indium gallium oxide (amorphous, 1 In per 5 Ga), Ga atom (bonded to 4 O; to 5 O without the defect; 3.69 Å from the defect) at an O vacancy (charge +2; the missing O was bonded to 1 In and 2 Ga; nearest metals Ga at 2.5 Å, In at 2.7 Å, In at 3.4 Å, Ga at 3.6 Å and Ga at 3.7 Å) by r²SCAN (remark: not checked against measurements; a learned potential made the glass; includes a lasting rearrangement of the glass; without the cell's charged background, about 0.2 eV higher per unit of positive charge; with the core hole its sign may differ) → initial-state chemical shift of the Ga 1s binding energy from its mean in the defect-free film 0.50 eV, initial-state Ga 1s core-level binding energy shift relative to the same atom in the defect-free structure -0.05 eV
amorphous Ga$_2$O$_3$ (a-Ga$_2$O$_3$), Ga atom (bonded to 4 O; 3.55 Å from the defect) at an O vacancy (charge +2; the missing O was bonded to 3 Ga; nearest metals Ga at 1.7 Å, Ga at 2.1 Å, Ga at 2.8 Å, Ga at 3.1 Å and Ga at 3.6 Å) by r²SCAN (remark: not checked against measurements; a learned potential made the glass; includes a lasting rearrangement of the glass; without the cell's charged background, about 0.2 eV higher per unit of positive charge; with the core hole its sign may differ) → initial-state chemical shift of the Ga 1s binding energy from its mean in the defect-free film 1.17 eV, initial-state Ga 1s core-level binding energy shift relative to the same atom in the defect-free structure 0.58 eV
gallium zinc oxide (amorphous, 5 Ga per 1 Zn), Ga atom (bonded to 5 O; 3.72 Å from the defect) at interstitial H (charge -1; as a hydroxyl; nearest metals Ga at 2.4 Å, Ga at 2.6 Å, Zn at 2.6 Å, Ga at 2.7 Å and Zn at 2.9 Å) by r²SCAN (remark: not checked against measurements; a learned potential made the glass; metals trap two of the electrons; includes a lasting rearrangement of the glass; without the cell's charged background, about 0.2 eV higher per unit of positive charge; with the core hole its sign may differ) → initial-state chemical shift of the Ga 1s binding energy from its mean in the defect-free film 0.16 eV, initial-state Ga 1s core-level binding energy shift relative to the same atom in the defect-free structure 0.11 eV
indium gallium oxide (amorphous, 1 In per 2 Ga), Ga atom (bonded to 5 O; to 4 O without the defect; 2.35 Å from the defect) at interstitial H (charge -1; as a hydroxyl; nearest metals Ga at 2.4 Å, Ga at 2.6 Å, In at 2.7 Å, Ga at 2.9 Å and In at 2.9 Å) by r²SCAN (remark: not checked against measurements; a learned potential made the glass; metals trap two of the electrons, and in HSE06 such forms are almost never as stable as charge +1; includes a lasting rearrangement of the glass; without the cell's charged background, about 0.2 eV higher per unit of positive charge; with the core hole its sign may differ) → initial-state chemical shift of the Ga 1s binding energy from its mean in the defect-free film 0.35 eV, initial-state Ga 1s core-level binding energy shift relative to the same atom in the defect-free structure 0.31 eV
amorphous phase of In-Ga-Zn-O with 1:3:6 cation stoichiometry, Ga atom (bonded to 5 O; 3.55 Å from the defect) at interstitial H (charge -1; as H on metal; nearest metals Zn at 1.6 Å, Zn at 1.8 Å, Zn at 2.6 Å, Ga at 2.9 Å and Ga at 3.4 Å) by r²SCAN (remark: not checked against measurements; a learned potential made the glass; usually not the lowest form at this charge; includes a lasting rearrangement of the glass; without the cell's charged background, about 0.2 eV higher per unit of positive charge; with the core hole its sign may differ) → initial-state chemical shift of the Ga 1s binding energy from its mean in the defect-free film 0.14 eV, initial-state Ga 1s core-level binding energy shift relative to the same atom in the defect-free structure 0.00 eV
amorphous Ga-Zn oxide (Ga:Zn = 2:1), Ga atom (bonded to 4 O; 2.88 Å from the defect) at interstitial H (charge -1; as H on metal; nearest metals Ga at 1.6 Å, Zn at 2.1 Å, Ga at 2.3 Å, Ga at 2.9 Å and Ga at 3.1 Å) by r²SCAN (remark: not checked against measurements; a learned potential made the glass; usually not the lowest form at this charge; includes a lasting rearrangement of the glass; without the cell's charged background, about 0.2 eV higher per unit of positive charge; with the core hole its sign may differ) → initial-state chemical shift of the Ga 1s binding energy from its mean in the defect-free film -0.32 eV, initial-state Ga 1s core-level binding energy shift relative to the same atom in the defect-free structure -0.28 eV
amorphous phase of In-Ga-Zn-O with 1:2:1 cation stoichiometry, Ga atom (bonded to 4 O; 3.88 Å from the defect) at an O vacancy holding one H (charge +1; as H on metal; the missing O was bonded to 1 In and 2 Ga; nearest metals Ga at 1.8 Å, Ga at 2.2 Å, In at 3.3 Å, In at 3.4 Å and Ga at 3.5 Å) by r²SCAN (remark: not checked against measurements; a learned potential made the glass; without the cell's charged background, about 0.2 eV higher per unit of positive charge; with the core hole its sign may differ) → initial-state chemical shift of the Ga 1s binding energy from its mean in the defect-free film 0.11 eV, initial-state Ga 1s core-level binding energy shift relative to the same atom in the defect-free structure 0.02 eV
amorphous In-Ga-Zn oxide (In:Ga:Zn = 1:4:1), Ga atom (bonded to 4 O; 3.88 Å from the defect) at an O vacancy (charge 0; the missing O was bonded to 1 In, 1 Ga and 2 Zn; nearest metals Zn at 1.7 Å, In at 1.7 Å, Zn at 1.8 Å, Ga at 2.4 Å and Ga at 3.6 Å) by r²SCAN (remark: not checked against measurements; a learned potential made the glass; with the core hole its sign may differ) → initial-state chemical shift of the Ga 1s binding energy from its mean in the defect-free film 0.04 eV, initial-state Ga 1s core-level binding energy shift relative to the same atom in the defect-free structure -0.04 eV